We ran DFT (r2SCAN) on CeVOSe2 in C2/m and found that its mean Bader basin volume V_Bader of Ce is 18.1 Å^3, its mean Bader basin volume V_Bader of V is 10.5 Å^3, its mean Bader basin volume V_Bader of O is 12.1 Å^3 and its mean Bader basin volume V_Bader of Se is 26.5 Å^3. When BiHfSbO6 in P-31c is calculated with DFT (r2SCAN), the mean Bader basin volume V_Bader of Bi is 18.2 Å^3, the mean Bader basin volume V_Bader of Hf is 10.1 Å^3, the mean Bader basin volume V_Bader of Sb is 9.0 Å^3 and the mean Bader basin volume V_Bader of O is 14.5 Å^3. We ran DFT (r2SCAN) on MgMnTiS4 in Imma and found that its mean Bader basin volume V_Bader of Mg is 6.5 Å^3, its mean Bader basin volume V_Bader of Mn is 11.0 Å^3, its mean Bader basin volume V_Bader of Ti is 9.2 Å^3 and its mean Bader basin volume V_Bader of S is 28.4 Å^3. We ran DFT (r2SCAN) on ordered CsCd0.5Zn1.5F6 in R-3m and found that its mean Bader basin volume V_Bader of Cs is 38.0 Å^3, its mean Bader basin volume V_Bader of Cd is 13.8 Å^3, its mean Bader basin volume V_Bader of Zn is 7.5 Å^3 and its mean Bader basin volume V_Bader of F is 14.7 Å^3. We ran DFT (r2SCAN) on LaRh2SnAs in P4/nmm and found that its mean Bader basin volume V_Bader of La is 21.8 Å^3, its mean Bader basin volume V_Bader of Rh is 20.5 Å^3, its mean Bader basin volume V_Bader of Sn is 21.3 Å^3 and its mean Bader basin volume V_Bader of As is 18.0 Å^3. We ran r2SCAN+rVV10 on K6NbP4 in P6_3mc and found that its mean Bader basin volume V_Bader of K is 23.6 Å^3, its mean Bader basin volume V_Bader of Nb is 16.4 Å^3 and its mean Bader basin volume V_Bader of P is 45.5 Å^3. We ran r2SCAN+rVV10 on LaScSb2 in R-3m and found that its mean Bader basin volume V_Bader of La is 23.8 Å^3, its mean Bader basin volume V_Bader of Sc is 12.7 Å^3 and its mean Bader basin volume V_Bader of Sb is 41.2 Å^3. We ran DFT (r2SCAN) on Ti3ZnN in Pm-3m and found that its mean Bader basin volume V_Bader of Ti is 11.4 Å^3, its mean Bader basin volume V_Bader of Zn is 22.6 Å^3 and its mean Bader basin volume V_Bader of N is 11.6 Å^3. We ran DFT (r2SCAN) on RbK2VO4 in I-42m and found that its mean Bader basin volume V_Bader of Rb is 27.6 Å^3, its mean Bader basin volume V_Bader of K is 20.3 Å^3, its mean Bader basin volume V_Bader of V is 7.7 Å^3 and its mean Bader basin volume V_Bader of O is 19.3 Å^3. When La8InBi5 in I-4 is calculated with r2SCAN+rVV10, the mean Bader basin volume V_Bader of La is 26.8 Å^3, the mean Bader basin volume V_Bader of In is 42.4 Å^3 and the mean Bader basin volume V_Bader of Bi is 44.2 Å^3. We ran r2SCAN+U+rVV10 on Rb2LiVBr6 in C2/m and found that its mean Bader basin volume V_Bader of Rb is 29.1 Å^3, its mean Bader basin volume V_Bader of Li is 3.6 Å^3, its mean Bader basin volume V_Bader of V is 10.2 Å^3 and its mean Bader basin volume V_Bader of Br is 36.8 Å^3. When Sr2Au4In5 in Immm is calculated with DFT (r2SCAN), the mean Bader basin volume V_Bader of Sr is 19.6 Å^3, the mean Bader basin volume V_Bader of Au is 26.2 Å^3 and the mean Bader basin volume V_Bader of In is 24.6 Å^3. We ran r2SCAN+U on SrNi2(AsO4)2·2H2O in C2/m and found that its mean Bader basin volume V_Bader of Sr is 17.3 Å^3, its mean Bader basin volume V_Bader of Ni is 8.8 Å^3, its mean Bader basin volume V_Bader of H is 1.5 Å^3, its mean Bader basin volume V_Bader of As is 7.6 Å^3 and its mean Bader basin volume V_Bader of O is 13.9 Å^3. When Y5RhZn4 in P4/mmm is calculated with DFT (r2SCAN), the mean Bader basin volume V_Bader of Y is 16.9 Å^3, the mean Bader basin volume V_Bader of Rh is 28.1 Å^3 and the mean Bader basin volume V_Bader of Zn is 27.0 Å^3. When Ca5LaS6 in C2/m is calculated with DFT (r2SCAN), the mean Bader basin volume V_Bader of Ca is 13.5 Å^3, the mean Bader basin volume V_Bader of La is 21.5 Å^3 and the mean Bader basin volume V_Bader of S is 32.2 Å^3. When BaCu2Ga in R-3m is calculated with DFT (r2SCAN), the mean Bader basin volume V_Bader of Ba is 30.5 Å^3, the mean Bader basin volume V_Bader of Cu is 18.5 Å^3 and the mean Bader basin volume V_Bader of Ga is 22.3 Å^3. We ran DFT (r2SCAN) on SrAu10Ge2 in Fmmm and found that its mean Bader basin volume V_Bader of Sr is 17.9 Å^3, its mean Bader basin volume V_Bader of Au is 20.5 Å^3 and its mean Bader basin volume V_Bader of Ge is 15.2 Å^3. When Ba(C2H2O4)(C2O4)·2H2O in C2/c is calculated with r2SCAN+rVV10, the mean Bader basin volume V_Bader of Ba is 23.2 Å^3, the mean Bader basin volume V_Bader of H is 1.7 Å^3, the mean Bader basin volume V_Bader of C is 4.7 Å^3 and the mean Bader basin volume V_Bader of O is 15.6 Å^3. We ran DFT (r2SCAN) on Ca3Cu4Sn4 in C2/m and found that its mean Bader basin volume V_Bader of Ca is 15.0 Å^3, its mean Bader basin volume V_Bader of Cu is 19.9 Å^3 and its mean Bader basin volume V_Bader of Sn is 31.2 Å^3. When Ca3Sb4 in Cmcm is calculated with r2SCAN+rVV10, the mean Bader basin volume V_Bader of Ca is 15.2 Å^3 and the mean Bader basin volume V_Bader of Sb is 39.9 Å^3. We ran DFT (r2SCAN) on Cs3KCr2O8 in P-3m1 and found that its mean Bader basin volume V_Bader of Cs is 35.1 Å^3, its mean Bader basin volume V_Bader of K is 18.7 Å^3, its mean Bader basin volume V_Bader of Cr is 7.2 Å^3 and its mean Bader basin volume V_Bader of O is 18.3 Å^3. We ran r2SCAN+rVV10 on Cs6AtBr5 in C2/m and found that its mean Bader basin volume V_Bader of Cs is 41.4 Å^3, its mean Bader basin volume V_Bader of At is 66.5 Å^3 and its mean Bader basin volume V_Bader of Br is 49.4 Å^3. When Pd6PtAu3 in Pbam is calculated with DFT (r2SCAN), the mean Bader basin volume V_Bader of Pd is 15.0 Å^3, the mean Bader basin volume V_Bader of Pt is 16.6 Å^3 and the mean Bader basin volume V_Bader of Au is 17.0 Å^3. We ran DFT (r2SCAN) on Sr3Ni2As4 in C2/m and found that its mean Bader basin volume V_Bader of Sr is 19.0 Å^3, its mean Bader basin volume V_Bader of Ni is 18.3 Å^3 and its mean Bader basin volume V_Bader of As is 27.4 Å^3.